hybrid DFT (HSE06) gives the point defect Ru_Zr in monoclinic zirconium(IV) oxide (P21/c, #14) (charge 0, spin 1, about C1 symmetry, nucleus: Zr with 7 O at 2.06 to 2.30 Å, 3.34 Å from the atom with the most spin) (remark: hardly checked against measurements for such a metal; the isotropic part is numerically unsure by about 3 MHz; the isotropic part lacks core polarization) a smallest-magnitude principal value of the ⁹¹Zr hyperfine tensor of -6.45 MHz, a ⁹¹Zr hyperfine interaction tensor eigenvalue of second-largest magnitude of -6.80 MHz and a largest-magnitude principal value of the ⁹¹Zr hyperfine tensor of -8.83 MHz.